Calculated properties

RPBE//rev-vdW-DF2 predicts that atomic iodine adsorbed on the Si-terminated (101̄2) surface of NbSi₂ with 3.9 preadsorbed N(CH₃)₂ per nm² (slab cell with a surface area of 1.53 nm²) (remark: the same calculation in rev-vdW-DF2 missed its lab check on clean surfaces) has an adsorption energy (negative if bound) of -1.50 eV and a change in adsorption energy from the clean surface (positive if weaker) of 0.75 eV. rev-vdW-DF2//r²SCAN+rVV10 predicts that TaCl₅ on Si(111) whose top Si atoms each carry one Cl (molecularly adsorbed at 0.87 per nm²) (remark: not checked against measurements) has an adsorption energy (negative if bound) of -0.32 eV. r²SCAN+rVV10 predicts that MgCp2 adsorbed on Ge(100)-(2×1), with one OH and one H on each dimer, and every OH on the same side of the row (molecularly adsorbed at 0.78 per nm²) (remark: not checked against measurements; partly dissociated, with a bond stretched by over 18%) has an adsorption energy (negative if bound) of -1.01 eV. r²SCAN+rVV10//rev-vdW-DF2 predicts that Ni(iPr-amd)2 adsorbed on Al/Ni-terminated NiAl(110) precovered with 0.6 iPr-amd per nm² (1.64 nm² cell, iPr-amd: N,N'-diisopropylacetamidinate) (remark: the same calculation in rev-vdW-DF2 missed its lab check on clean surfaces; the layer rearranges into a higher form than its reference, and a lower one may exist) has an adsorption energy (negative if bound) of -1.99 eV and a change in adsorption energy from the clean surface (positive if weaker) of 0.24 eV. optB88-vdW//rev-vdW-DF2 gives (CH₃)₃CNH₂ on NH/Ir(111) at a precoverage of 7.8 NH/nm² (slab cell with a surface area of 1.03 nm²) (remark: the same calculation in rev-vdW-DF2 missed its lab check on clean surfaces; the layer has a lower arrangement that the search missed) an adsorption energy (negative if bound) of -0.75 eV. r²SCAN+rVV10//rev-vdW-DF2 predicts that C₂H₆/ScSi(010) (Sc/Si-terminated, axis convention c < a < b) (remark: the same calculation in rev-vdW-DF2 missed its lab check) has an adsorption energy (negative if bound) of -0.40 eV and a formation energy (against CH4(g) and H2(g)) of 0.41 eV. rev-vdW-DF2 predicts that Rh(CH₂CHCH₂)₃ on the (211) surface of rhodium precovered with 7.9 oxygen atoms per nm² (slab cell with a surface area of 1.78 nm²) (remark: this method missed its lab check on clean surfaces) has an adsorption energy (negative if bound) of -1.94 eV. rev-vdW-DF2 gives adsorbed SiH₂I₂ on the Si-terminated CoSi₂(111) slab with a preadsorbed iPr-dad coverage of 0.7 nm⁻² (1.49 nm² cell, iPr-dad: 1,4-diisopropyl-1,4-diazabutadiene) (remark: this method missed its lab check on clean surfaces) an adsorption energy (negative if bound) of -0.66 eV. rev-vdW-DF2 gives SiH2Cl2 adsorbed on Si-terminated PtSi(011) (axes b < a < c) precovered with 4.4 PF3 per nm² (1.58 nm² cell) (remark: this method missed its lab check on clean surfaces; the layer has a lower arrangement that the search missed; the search may have missed a lower arrangement of the layer) an adsorption energy (negative if bound) of -0.25 eV and a change in adsorption energy from the clean surface (positive if weaker) of 0.11 eV. optB88-vdW//rev-vdW-DF2 predicts that AlCl adsorbed on the mixed aluminum/rhodium-terminated (110) face of RhAl already covered with 7.9 phosphorus atoms per square nanometer (slab cell with a surface area of 1.01 nm²) (remark: the same calculation in rev-vdW-DF2 missed its lab check on clean surfaces; the surface itself rearranges; the layer rearranges into a lower form than its reference; the search may have missed a lower arrangement of the layer) has an adsorption energy (negative if bound) of -2.13 eV and a change in adsorption energy from the clean surface (positive if weaker) of 0.83 eV. RPBE//rev-vdW-DF2 predicts that SiCl₃I adsorbed on the (110) facet of tetragonal-phase MoSi₂ terminated by molybdenum and silicon (remark: the same calculation in rev-vdW-DF2 missed its lab check) has an adsorption energy (negative if bound) of -0.76 eV and a formation energy (against HCl(g), SiH4(g), HI(g) and H2(g)) of -3.37 eV. HSE06-D3//r²SCAN+rVV10 gives the enol tautomer of acetylacetone on pristine GaP(110) (molecularly adsorbed at 0.80 per nm²) (remark: the same calculation in r2SCAN+rVV10 missed its lab check) an adsorption energy (negative if bound) of -1.18 eV. RPBE-D3//r²SCAN+rVV10 predicts that BF3 adsorbed on bare AlN(10-10) (coverage 1.08 per nm², intact) (remark: not checked against measurements; at best metastable, as a reacted form is lower in r2SCAN+rVV10; a bond of the surface opens) has an adsorption energy (negative if bound) of -0.01 eV. optB88-vdW//rev-vdW-DF2 predicts that Al(CH3CH(CH2)CH3)3 adsorbed on Al-terminated RuAl(100) precovered with 1.9 (EtCp) per nm² (slab cell with a surface area of 1.61 nm²) (remark: the same calculation in rev-vdW-DF2 missed its lab check on clean surfaces; the layer rearranges into a lower form than its reference) has an adsorption energy (negative if bound) of -1.28 eV. r²SCAN+rVV10//rev-vdW-DF2 gives CH₃NCH₂ adsorbed on Al-terminated Al₃Ta(110) with 17.2 × 10¹⁴ atoms/cm² of predeposited Al (slab cell with a surface area of 1.4 nm²) (remark: the same calculation in rev-vdW-DF2 missed its lab check on clean surfaces; the surface itself rearranges) an adsorption energy (negative if bound) of -1.76 eV and a change in adsorption energy from the clean surface (positive if weaker) of -0.10 eV. optB88-vdW//rev-vdW-DF2 predicts that Al(C₂H₅)₃* on Al/Ir-terminated IrAl(110) with Ir* preadsorbed at 15.6 nm⁻² (slab cell with a surface area of 1.02 nm²) (remark: the same calculation in rev-vdW-DF2 missed its lab check on clean surfaces; a bond is so stretched that an adsorbate may be little more than its pieces; an adsorbed state may be short-lived; it may split as it lands) has an adsorption energy (negative if bound) of -3.29 eV. r²SCAN+rVV10 predicts that SiH2(NEt2)2 adsorbed on 4H-SiC(0001), with one H on each top Si atom (molecularly adsorbed at 0.64 per nm²) (remark: not checked against measurements) has an adsorption energy (negative if bound) of -0.50 eV. r²SCAN+rVV10 gives CH3COOH on the clean Nb(110) surface (molecularly adsorbed at 0.81 per nm²) (remark: this method missed its lab check; at best metastable, as a reacted form is lower in r2SCAN+rVV10) an adsorption energy (negative if bound) of -2.54 eV. RPBE//rev-vdW-DF2 gives Al(CH₃CH(CH₂)CH₃)F₂ adsorbed on Al-terminated Ni₂Al₃(101̄1) (remark: the same calculation in rev-vdW-DF2 missed its lab check) an adsorption energy (negative if bound) of -1.66 eV and a formation energy (against Al(s), CH4(g), HF(g) and H2(g)) of -1.06 eV. HSE06-D3//r²SCAN+rVV10 predicts that GaMe3 adsorbed on bare anatase TiO2(001) (coverage 0.78 per nm², intact) (remark: not checked against measurements; partly dissociated, with a bond stretched by over 18%; the real surface's reconstruction is left out; the surface is metastable, as it has a lower form; a bond of the surface opens) has an adsorption energy (negative if bound) of -2.00 eV. r²SCAN+rVV10 gives OH on GaN(101̄0) where each outermost Ga holds one NH₂ and each outermost N holds one H (molecularly adsorbed at 1.01 per nm²) (remark: not checked against measurements; at best metastable, as a reacted form is lower in r2SCAN+rVV10) an adsorption energy (negative if bound) of -0.92 eV. rev-vdW-DF2//r²SCAN+rVV10 predicts that HNMe2 adsorbed on fluorinated hexagonal La2O3(0001), with 15.0 F per nm² (molecularly adsorbed at 0.83 per nm²) (remark: not checked against measurements; one of several forms of this termination; the surface is metastable, as it has a lower form) has an adsorption energy (negative if bound) of -1.05 eV. ωB97M-V//r²SCAN+rVV10 gives MeOH adsorbed on zinc-blende ZnS(110), with one H2S for each top Zn, a third of them split into SH and H (molecularly adsorbed at 0.82 per nm²) (remark: not checked against measurements; the surface is metastable, as it has a lower form) an adsorption energy (negative if bound) of -0.58 eV. optB88-vdW//rev-vdW-DF2 gives Al(iPr-amd)(CH3)2 adsorbed on Al/Cu-terminated θ-CuAl2(101) (iPr-amd: N,N'-diisopropylacetamidinate) (remark: the same calculation in rev-vdW-DF2 missed its lab check) an adsorption energy (negative if bound) of -1.15 eV and a formation energy (against Al(s), CH4(g), NH3(g) and H2(g)) of 5.21 eV.